Si in Fd-3m, zinc interstitial at the extrinsic Frank partial, Burgers vector 1/3⟨111⟩, line along ⟨110⟩, fault plane (111), core structure: 5/7 ring, with every atom fourfold, one defect per 15.4 Å of line by HSE06 on r²SCAN geometries (remark: not checked against measurements) → ground-state charge of the core-segregated defect with E$_F$ at the middle of the band gap 0.00 e, stable q (bulk site, E$_F$ − E$_V$ = E$_g$/2) 1 e, ε(+1/0) − E$_{VBM}$,bulk at the core 0.30 eV, +2/+1 charge-state transition energy in the bulk crystal, away from the dislocation, referenced to the bulk valence band edge 0.34 eV, +1/0 charge-state transition energy in the bulk crystal, away from the dislocation, referenced to the bulk valence band edge 0.74 eV
Li dissolved interstitially in low-k organosilicate glass (SiCOH) with two CH3 groups for every three Si, Fermi level at mid-gap by DFT (r2SCAN) (remark: not checked against measurements; the glass is a bond-switching model) → minimum-energy charge state q 1 e
an extra Ca atom in amorphous SiO2, Fermi level at mid-gap by PBEsol on r²SCAN geometries (remark: not checked against measurements; a learned potential made the glass) → minimum-energy charge state q 2 e
an extra Pb atom in organosilicate glass (SiCOH) with two methyl groups to three Si, Fermi level at mid-gap by PBEsol on r²SCAN geometries (remark: not checked against measurements; the glass is a bond-switching model; a higher charge may be more stable) → minimum-energy charge state q 1 e
an extra In atom in amorphous sp²-bonded BN, Fermi level at mid-gap by DFT (r2SCAN) (remark: not checked against measurements; the glass is a bond-switching model) → minimum-energy charge state q 1 e
Li_i in amorphous In$_2$O$_3$, Fermi level at mid-gap by PBEsol on r²SCAN geometries (remark: not checked against measurements; a learned potential made the glass) → minimum-energy charge state q 1 e
Al_i in amorphous SrTiO$_3$, Fermi level at mid-gap by HSE06 on r²SCAN geometries (remark: not checked against measurements; a learned potential made the glass) → minimum-energy charge state q 3 e
InP in F-43m, interstitial H at the P core of the 90° Shockley partial, Burgers vector 1/6⟨112⟩, line along ⟨110⟩, glide plane (111), core structure: glide set, with the double-period reconstruction, one defect per 16.7 Å of line by HSE06 on r²SCAN geometries (remark: not checked against measurements) → ground-state charge of the core-segregated defect with E$_F$ at the middle of the band gap -1 e, stable q (bulk site, E$_F$ − E$_V$ = E$_g$/2) 1 e, +1/-1 charge-state transition energy in the bulk crystal, away from the dislocation, referenced to the bulk valence band edge 1.33 eV
extra K atom in organosilicate glass (SiCOH) with one methyl group to three Si, Fermi level at mid-gap by DFT (r2SCAN) (remark: not checked against measurements; the glass is a bond-switching model) → minimum-energy charge state q 1 e
Cu interstitial defect in hydrogenated amorphous silicon nitride with excess Si (SiN:H, 13 at.% H), Fermi level at mid-gap by r²SCAN+rVV10 on r²SCAN geometries (remark: not checked against measurements; the glass is a bond-switching model) → minimum-energy charge state q 1 e
Ge in Fd-3m, Pt on Ge's site at the perfect screw dislocation, Burgers vector 1/2⟨110⟩, line along ⟨110⟩, core structure: glide set, reconstructed with a double period, one defect per 16.1 Å of line by HSE06 on r²SCAN geometries (remark: not checked against measurements; an electronic state is unsure) → thermodynamically stable defect charge state at the core, E$_F$ at 48% of the band gap above the VBM 0.00 e, stable q (bulk site, E$_F$ 48% of the way from VBM to CBM) 0.00 e, +1/0 charge-state transition energy in the bulk crystal, away from the dislocation, referenced to the bulk valence band edge 0.08 eV, 0/-1 charge-state transition energy in the bulk crystal, away from the dislocation, referenced to the bulk valence band edge 0.47 eV, -1/-2 charge-state transition energy in the bulk crystal, away from the dislocation, referenced to the bulk valence band edge 0.67 eV